| Formula | Space group | System | Functional | Remark | Result |
|---|---|---|---|---|---|
| Ga1 N1 | - | complex formed by Li at an interstitial site and Fe incorporated on the Ga sublattice, charge +1, spin 5/2, about Cs symmetry, nucleus: Ga with 4 N at 1.94 to 1.95 Å, 3.19 Å from the atom with the most spin, mean of 2 alike, the higher in isotropic coupling's size of 2 such | r²SCAN on HSE06 geometries | the isotropic part lacks core polarization; in a test radical the isotropic part was over 25% off the all-electron value | isotropic ⁶⁹Ga hyperfine coupling a 7.18 MHz; axial ⁶⁹Ga hyperfine coupling b (A∥ = a + 2b) 1.04 MHz |
| Cu | Fm3̄m | adsorbed Br* on the (100) facet, surface: vicinal (9 1̄ 1) (no reconstruction), step-edge direction: [011], terrace width: 11.4 Å, coverage: 1 Br per 7.6 Å of step, adsorption site: step, coordination: 2 step-edge Cu | RPBE on rescaled PBEsol geometries | not checked against measurements | energy relative to its best terrace site -0.17 eV |
| ruthenium(0001) carrying a quarter monolayer of oxygen in hcp hollows, (2×2) | - | gain peak (mostly the C-H stretch of CH3 bonded to N; the 2nd highest in wavenumber of 3 such) in the infrared difference spectrum (after less before, reacting groups only, field normal to the surface, 20 cm-1 line width) of the step Ti(NMe2)4 → Ti(NMe2)3* + NMe2*, cell area 1.0 nm² | r²SCAN+rVV10 | not checked against measurements; the product may have lower forms | infrared intensity gained (per cell, as that of one line of the same height) 2.2 km/mol |
| excess oxygen atom in a-Ti₄₂Si₈N₅₀ | - | results from individual cells averaged | DFT-r2SCAN | not checked against measurements; the glass itself settled at a site, which makes this unsure; a saddle's energy may be too low, if the glass itself settled; a most stable site has a host atom moved to another place, and a lower one may have been missed; a learned potential made the glass | zero-point correction to the activation energy of diffusion -0.03 eV |
| sapphire (Al₂O₃) | - | complex formed by Zr incorporated on the Al sublattice and Cl incorporated on the O sublattice, charge 0, spin 1, about C1 symmetry, nucleus: Zr with 5 O at 2.11 to 2.31 Å and 1 Cl at 2.35 Å, part of the defect and with the most spin | DD-PBE0 on HSE06 geometries | not checked against measurements; the ground state is unsure | quadrupole coupling eQVzz/h of ⁹¹Zr 53.2 MHz |
| ZrO₂ (polar orthorhombic, No. 29) doped with V on 3.12% of cation sites and N on 1.56% of anion sites | - | σ = 0, single SQS configuration, Zr₃₁VO₆₃N | r²SCAN+rVV10 | - | effective coordination number of N 1.0; mean bond length of N 1.642 Å |
| monoclinic HfO2 | P21/c | Al on Hf's site next to Ta on Hf's site, charge +1, spin 1/2, about C1 symmetry, nucleus: O with 3 Hf at 2.03 to 2.16 Å, 2.94 Å from the atom with the most spin | DFT-HSE06 | a lower, rearranged state exists | isotropic ¹⁷O hyperfine coupling a -3.51 MHz; axial ¹⁷O hyperfine coupling b (A∥ = a + 2b) -3.99 MHz; quadrupole coupling eQVzz/h of ¹⁷O -0.97 MHz; field-gradient asymmetry η 0.58; net spin on the atom (in its Voronoi cell) 0.021 electrons; net s spin on the atom (in its PAW sphere) 0.001 electrons |
| a-InZnO (In:Zn = 1:2) | - | Zn atom (bonded to 4 O at 1.89 to 2.03 Å) (the higher in coupling of 2 such), defect-free quenched configuration #7 | HSE06 on r²SCAN geometries | such values missed their lab check; a learned potential made the glass; the sign means little, as η is near 1 | quadrupole coupling C_Q of ⁶⁷Zn -17.2 MHz |
| gaseous MoCp | - | name: (cyclopentadienyl)molybdenum | binary-encounter-Bethe (BEB) theory on Hartree-Fock orbitals with an ωB97M-V threshold | not checked against measurements | total electron-impact ionization cross section at 8 eV 0.839 Å²; total electron-impact ionization cross section at 10 eV 1.85 Å² |
| bare, unpassivated (101) surface of the anatase polymorph of TiO₂ | - | surface O atom (bonded to O and 2 Ti; 1.8 Å below the adsorbate-free surface's top heavy atom; one of 2 alike) beside reacted XeF2 (split into Xe (with no bond to the surface) and 2 × F (on Ti)), θ = 0.86 nm⁻² | r²SCAN+rVV10 | other products may be lower | bond length O-O 1.50 Å; shortest bond length O-Ti 2.02 Å; longest bond length O-Ti 2.05 Å |
| atomic N on Al(CH₃)-precovered (7.5 nm⁻²) Al/Ni-terminated NiAl(110) | - | surface cell area 0.94 nm² | rev-vdW-DF2 | - | shortest bond from adsorbate N to surface Al 1.93 Å; shortest bond from adsorbate N to surface Ni 1.93 Å |
| amorphous oxide with a metal composition of In:Ga:Zn = 1:4:1 | - | O atom (bonded to 2 Ga and 1 Zn; 3.94 Å from the defect) at an O vacancy holding one H (charge -1; as H on metal; the missing O was bonded to 1 In and 2 Ga; nearest metals In at 1.7 Å, Ga at 1.9 Å, Ga at 1.9 Å, Ga at 3.2 Å and Ga at 3.6 Å) | DFT-r2SCAN | not checked against measurements; a learned potential made the glass; metals trap two of the electrons, and in HSE06 such forms are almost never as stable as charge +1; without the cell's charged background, about 0.2 eV higher per unit of positive charge; with the core hole its sign may differ | initial-state O 1s binding-energy shift (relative to its element's mean in the defect-free film) -0.36 eV; initial-state O 1s binding-energy shift (relative to the same atom without the defect) -0.21 eV |